{"formula": "amorphous InGaZnO4 cooled from the melt at 3 K/ps", "case": "O atom (bonded to 1 In, 1 Ga and 1 Zn at 1.87 to 2.04 Å), defect-free quenched configuration #2", "xc": "DFT-r2SCAN", "remark": "such values missed their lab check; a learned potential made the glass", "quadrupole coupling C_Q of ¹⁷O [MHz]": 5.73, "field-gradient asymmetry η": 0.27}